First-principles data

| compound | space group | case | method | remark | result | experimental value |
|---|---|---|---|---|---|---|
| Li2SnTeO6 | Pnn2 | - | r2SCAN+rVV10 | - | formation energy -1.81 eV/atom | - |
| K3MoO4(OH) | Cc | - | hybrid DFT (HSE06) | - | computed VBM–CBM gap 4.92 eV | - |
| Mg2Zn5Ge4TeO18 | P3 | - | DFT (PBEsol) | - | volumetric mass density 5.90 g cm⁻³ | - |
| B20 PtAl | P213 | (100) surface | RPBE | - | ΔE_H (RPBE) -0.09 eV; ΔE_CO* (RPBE) -1.07 eV; H adsorption energy minus CO adsorption energy (RPBE) 0.98 eV | - |
| WS2:Ta ([Ta] = 10^19 cm⁻³, growth temperature 900 °C, anion share 0) | - | - | HSE06 defect energies in mass action | - | log10 of the free hole concentration p in cm⁻³ 17.75; supersaturation Δμ -0.923 eV | - |
| TlPb2Cl2F5 | C2/m | (510) surface | r2SCAN+rVV10 | perhaps lowered by a distortion | surface energy γ 0.11 J m-2 | - |
| Sr3Ir4Sn4 (211) | I-43m | - | r2SCAN+rVV10 | - | surface energy γ 1.30 J m-2 | - |
| NiAs-type NiSb | - | - | r2SCAN+rVV10 | - | total magnetic moment per atom 0.00 μB/atom | - |
| 1.06-micron GaInP2 layer with 3E16/cm³ doping | - | - | DFT (PBEsol) | - | formation enthalpy from the binaries 24.3 meV/atom | - |
| Ag(100)\|MgO\|MgO\|NiO at −0.5% strain | - | - | VASP (PBE+U) | - | work function (WF) 3.65 eV; ordering energy E_order 49.1 meV; ideal work of separation 0.393 J m-2 | - |
| La2CdSe4 | P2/c | - | r2SCAN+rVV10 | - | formation energy -1.78 eV/atom | - |
| SnS:Na ([Na] = 10^18.68 cm⁻³, growth temperature 340 °C, anion share 1) | - | - | VASP (PBEsol with hybrid band edges) | an upper limit | log10 of the number of compensating elementary charges per cm³ 12 | - |
| WBe12 | I4/mmm | - | DFT (r2SCAN) | - | formation energy -0.10 eV/atom | - |
| Mo4TcP5 | Amm2 | - | DFT (r2SCAN) | - | formation energy -0.67 eV/atom | - |
| RbIn3Br4 | Pmmn | - | r2SCAN+rVV10 | - | total magnetic moment per atom 0.00 μB/atom | - |
| SrCaO2 | R-3m | - | DD-RSH-CAM with spin-orbit coupling | - | computed DD-RSH-CAM minimum direct gap minus fundamental gap 0.25 eV | - |
| Ta7Mo2Hg | P4/nmm | (001) surface | r2SCAN+rVV10 | - | surface energy γ 0.97 J m-2 | - |
| LaGeBO5 stillwellite | P31 | - | DFT (r2SCAN) | - | total magnetic moment per atom 0.00 μB/atom | - |
| Ba2AgInTe4 | I-42m | - | hybrid DFT (HSE06) | - | computed E_g^dir 1.90 eV | - |
| LaFeGe3 | I4mm | - | DFT (r2SCAN) | - | volumetric mass density 7.13 g cm⁻³; formation energy ΔE_cp relative to the most competing phases 32 meV/atom; cohesive energy 4.49 eV/atom; DOS at E_F 0.32 per eV per atom | - |
| K2HfI6 | P-3 | - | rev-vdW-DF2 | - | formation energy ΔE_cp relative to the most competing phases 33 meV/atom | - |
| NaTaF6 | R-3 | - | DFT (r2SCAN) | - | formation energy -3.47 eV/atom | - |
| LuCl3 | Cmcm | - | r2SCAN+rVV10 | - | formation energy -2.60 eV/atom | LuCl3 (C2/m): formation enthalpy = -227.9 kcal/mol (298 K) |
| SiH3N(CH3)2 at a temperature of 200 °C | - | - | B3LYP-D3(BJ) saddle energies with OrbMol vibrations in transition-state theory | - | log10 selectivity towards oxide 7.09 | - |